First-principles data

Calculations on BaRuOsO6 [P312] with r2SCAN yield a net magnetic moment μ of 0.00 μB per atom.

Calculations on orthorhombic Co₄KS₄ [Cmmm, #65] with r2SCAN yield a density of 3.60 g/cm³, an energy relative to the most stable decomposition products of 60 meV/atom, an E_coh of 4.09 eV/atom and a D(EF) of 0.19 per eV per atom.

Calculations on orthorhombic Pd₃BiO₆ [Cmmm, #65] with r2SCAN+rVV10 yield a volume per atom of 12.3 Å^3/atom.

With r2SCAN+rVV10, we obtain for orthorhombic Be₁₁C₄N₂ [Amm2, #38] a net magnetic moment μ of 0.00 μB per atom.

With r2SCAN+U, we obtain for triclinic VCr₂O₆ [P1̄, #2] an enthalpy of formation of -2.19 eV/atom.

With r2SCAN, we obtain for tetragonal PbKIF₄ [I4mm, #107] an enthalpy of formation of -2.21 eV/atom.

With r2SCAN+rVV10, we obtain for Li2MnTeO6 [P-31c] an enthalpy of formation of -1.87 eV/atom.

With r2SCAN, we obtain for MnCoNiGe [F-43m] an enthalpy of formation of -0.29 eV/atom.

Calculations on monoclinic Ra₂Tl₂O₅ [Cc, #9] with PBE yield a computed Eg (direct) of 1.11 eV.

With r2SCAN, we obtain for tetragonal Be₂PtFe [I4/mmm, #139] a maximum magnetic moment on an individual atom of 2.68 μ_B, a magnetization of 0.00 T, an absolute DOS spin polarization at EF of 0.0 % and an E(lowest non-FM order) − E(FM) of -28.1 meV per magnetic atom.

Calculations on tetragonal CuLiS [P4̄2m, #111] with r2SCAN yield a density of 3.38 g/cm³, an energy relative to the most stable decomposition products of 39 meV/atom and an E_coh of 3.64 eV/atom.

Calculations on Mn2Au [I4/mmm] with PBE yield a net magnetic moment μ of 0.00 μB per atom.

With r2SCAN, we obtain for EuGeO4H2 [I-42d] (remark: the magnetic order is undecided) a net magnetic moment μ of 0.88 μB per atom.

Calculations on tetragonal Th₂N₂Te [I4/mmm, #139] with r2SCAN+rVV10 yield an enthalpy of formation of -2.12 eV/atom.

Calculations on orthorhombic rhenium(IV) chloride [Cmmm, #65] with r2SCAN+rVV10 yield a net magnetic moment μ of 0.00 μB per atom.

Calculations on orthorhombic Be₆Co₆Hf [Immm, #71] with r2SCAN yield a volume per atom of 10.6 Å^3/atom.